Computed values

We ran rev-vdW-DF2//r²SCAN+rVV10 on the reaction SiMe3(NHSiMe3) → SiMe3* + NHSiMe3* (SiMe3(NHSiMe3) = hexamethyldisilazane) on bare ruthenium(0001) (surface cell area 1.01 nm²) (remark: not checked against measurements) and found that its ΔEr for forming the adsorbed products from the non-interacting reactants is -1.60 eV.